formula; symmetry; case; functional; result
SiC; P63/mmc; neutral C vacancy (V_C), supercell of 48 atoms; GFN1-xTB (tight binding); density of states within about 0.4 eV of the Fermi level 0.113 states/eV per atom
TiZrMoHfO8; P2; -; DFT-PBEsol; "density of states within about 0.4 eV of the Fermi level 0.321 states/eV per atom; spin polarisation near the Fermi level 79.82 %; largest spin moment on one atom 1.421 μB; energy of mixing from Hf2ZrTiO8 and Mo2ZrTiO8 in the C222 structure 27.80 meV/atom"